La-Pd-In compound LaPdIn (Pnma, orthorhombic); r2SCAN meta-GGA; width of hyperbolic range: 0.00 eV; mean interband ε2 from 800 to 2500 nm: 38
Tb3NS3 (Pnma, orthorhombic); r2SCAN meta-GGA (remark: 4f levels left out); calculated band gap: 1.71 eV
C17H16OS (P-1, triclinic); r2SCAN+rVV10; bulk over shear modulus: 3.06; longitudinal sound speed: 3.51 km/s; transverse sound speed: 1.67 km/s; mean sound speed: 1.88 km/s; Debye temperature: 266 K; minimum lattice thermal conductivity: 0.86 W/(m K)
Sc-Hf-Ti compound ScHfTi (Cmcm, orthorhombic); r2SCAN meta-GGA; mean Bader basin volume (Sc): 14.9 Å³; mean Bader basin volume (Hf): 29.8 Å³; mean Bader basin volume (Ti): 18.8 Å³
Ba3BiN (Pm-3m); r2SCAN+rVV10; bulk over shear modulus: 1.38; longitudinal sound speed: 3.59 km/s; transverse sound speed: 2.17 km/s; mean sound speed: 2.40 km/s; Debye temperature: 222 K; minimum lattice thermal conductivity: 0.43 W/(m K)
SrTeSe2 (Pm, monoclinic); r2SCAN+rVV10; shear modulus: 18.6 GPa; Young's modulus: 47.0 GPa; Poisson ratio: 0.27; density: 5.10 g/cm³; hydrostatic bulk modulus: 32.0 GPa; universal anisotropy index: 1.3
Cs4BiSbCl12 (I41/amd, tetragonal); r2SCAN+rVV10; field gradient Vzz (Cs): -2.84 ×10²¹ V/m²; field gradient's asymmetry (Cs): 0.00; quadrupole coupling size (Cs): 0.235 MHz; highest NQR line (Cs): 0.050 MHz; field gradient Vzz (Bi): -1.53 ×10²¹ V/m²; field gradient's asymmetry (Bi): 0.00
Mg-Ru-Ag compound Mg8RuAg2 (C2/m, monoclinic); r2SCAN meta-GGA; interband ε2 (0.5 eV): 81; interband ε2 (0.75 eV): 69; interband ε2 (1 eV): 48; interband ε2 (1.25 eV): 33; interband ε2 (1.5 eV): 26; interband ε2 (2 eV): 19
C5H6ClN3O (P21/c, monoclinic); r2SCAN+rVV10; electron mass (along a): 2.6 m_e; electron mass (normal to the ab plane): 27 m_e
Zn3GaB6PO12 (R3m, rhombohedral); r2SCAN shifted to the HSE06 gap; onset of direct absorption at 1 per μm: 5.78 eV; calculated onset above band gap: 0.04 eV; onset of direct absorption at 10 per μm: 6.86 eV; direct absorption at 589 nm: 0.00 per μm; efficiency of an ideal solar cell 0.5 μm thick by direct absorption: 0.0 %
lithium silver bromide Li4AgBr5 (P3m1, trigonal); r2SCAN+rVV10; mean Bader basin volume (Li): 3.8 Å³; mean Bader basin volume (Ag): 24.2 Å³; mean Bader basin volume (Br): 42.8 Å³
Ba2RhPt (R3m); r2SCAN+rVV10; mean Bader basin volume (Ba): 45.8 Å³; mean Bader basin volume (Rh): 25.4 Å³; mean Bader basin volume (Pt): 28.2 Å³
sodium lithium uranium selenide NaLi3U2Se6 (C2/m, monoclinic); r2SCAN meta-GGA; calculated whole band gap of the insulating spin: 2.19 eV
cadmium phosphinate (C2/c, monoclinic); r2SCAN + spin-orbit coupling; valence spin splitting: 0.00 meV; valence spin splitting coefficient α: 0.00 eV Å; conduction spin splitting: 0.00 meV; conduction spin splitting coefficient α: 0.00 eV Å
KNd(SO4)2·H2O (P21/c, monoclinic); r2SCAN meta-GGA; elastic constant (C46): 7.3 GPa
cobalt hafnium bromide CoHf6Br15 (Im-3m, cubic); r2SCAN+rVV10; calculated least direct gap: 1.45 eV; calculated band gap with spin-orbit coupling: 1.35 eV